Simulation summary

| Compound | Space group | Method | Remark | Maximum zone-center phonon frequency (no LO-TO splitting) [1/cm] |
|---|---|---|---|---|
| Zn2AsN3 | Cmc21 | PBEsol | without LO-TO splitting | 790 |
| Mg4RhAu | P4/mmm, No. 123 | HSE06 | without LO-TO splitting | 345 |
| KHBr2 | I4/mcm, No. 140 | PBEsol | without LO-TO splitting | 1035 |
| Hg3BeSe2Te2 | R3m | PBEsol | without LO-TO splitting | 467 |